Computed values

With LAK on r2SCAN geometries, we obtain for an O atom (bonded to 1 In, 2 Ga and 1 Zn; 3.33 Å from the defect) at an O vacancy holding one H (charge -1; as H on metal; the missing O was bonded to 2 In, 1 Ga and 1 Zn; nearest metals In at 1.6 Å, In at 2.0 Å, Zn at 2.2 Å, Ga at 3.3 Å and Ga at 3.4 Å) in amorphous InGaZnO4 (remark: such values missed their lab check; a learned potential made the glass; metals trap two of the electrons, and in HSE06 such forms are almost never as stable as charge +1) a quadrupole coupling C_Q of ¹⁷O of 3.02 MHz.
With DFT-r2SCAN, we obtain for an O atom (bonded to 3 In and 1 Ga; 3.29 Å from the defect) at an O vacancy (charge 0; the missing O was bonded to 2 In and 1 Ga; nearest metals In at 1.8 Å, In at 2.3 Å, Ga at 2.6 Å, Ga at 3.0 Å and Ga at 3.3 Å) in amorphous In-Ga-Zn oxide (In:Ga:Zn = 3:2:1) (remark: such values missed their lab check; a learned potential made the glass; it may ionize in a larger cell) a quadrupole coupling C_Q of ¹⁷O of 2.03 MHz and a field-gradient asymmetry η of 0.78.
Calculations on an O atom (bonded to 1 Ga and 2 Zn; to 1 Ga and 3 Zn without the defect; 3.21 Å from the defect) at an O vacancy holding one H (charge -1; as H on metal; the missing O was bonded to 4 Zn; nearest metals Zn at 1.9 Å, Zn at 2.1 Å, Zn at 2.1 Å, Zn at 2.8 Å and Zn at 3.0 Å) in amorphous mixed oxide of indium, gallium and zinc in the atomic proportions 1:1:4 with LAK on r2SCAN geometries (remark: such values missed their lab check; a learned potential made the glass; it may ionize in a larger cell; metals trap two of the electrons, and in HSE06 such forms are almost never as stable as charge +1) yield a quadrupole coupling C_Q of ¹⁷O of 3.92 MHz.
With DFT-r2SCAN, we obtain for an O atom (bonded to 2 In and 2 Zn at 2.01 to 2.13 Å) in amorphous mixed oxide of indium, gallium and zinc in the atomic proportions 5:1:6 (pristine structure from quench run 1) (remark: such values missed their lab check; a learned potential made the glass; the sign means little, as η is near 1) a quadrupole coupling C_Q of ¹⁷O of 2.94 MHz and a field-gradient asymmetry η of 0.93.
With HSE06 on r2SCAN geometries, we obtain for an O atom (bonded to 1 In and 3 Zn; 2.67 Å from the defect) at an O vacancy holding one H (charge +1; as H on metal; the missing O was bonded to 2 In and 2 Zn; nearest metals Zn at 1.8 Å, Zn at 2.3 Å, In at 2.5 Å, In at 2.6 Å and Zn at 2.8 Å) in amorphous In-Zn oxide (In:Zn = 1:3) (remark: such values missed their lab check; a learned potential made the glass; the sign means little, as η is near 1) a quadrupole coupling C_Q of ¹⁷O of -2.29 MHz.
With LAK on r2SCAN geometries, we obtain for an O atom (bonded to 4 In at 2.09 to 2.25 Å) in amorphous In-Ga-Zn oxide (In:Ga:Zn = 10:1:1) (defect-free, quenched sample 3) (remark: such values missed their lab check; a learned potential made the glass) a quadrupole coupling C_Q of ¹⁷O of -2.68 MHz.
Calculations on an O atom (neighbours Ga at 1.84 Å (which has 4 O), Ga at 1.88 Å (4 O), Ga at 1.95 Å (5 O); 2.58 Å from the defect) at interstitial H (charge -1; as H on metal; nearest metals Ga at 1.6 Å, Ga at 2.5 Å, Ga at 2.6 Å, Ga at 2.8 Å and Ga at 3.7 Å) in Ga2O3 with an amorphous structure with DFT-r2SCAN (remark: such values missed their lab check; a learned potential made the glass; usually not the lowest form at this charge; includes a lasting rearrangement of the glass) yield a quadrupole coupling C_Q of ¹⁷O of 6.23 MHz and a field-gradient asymmetry η of 0.36.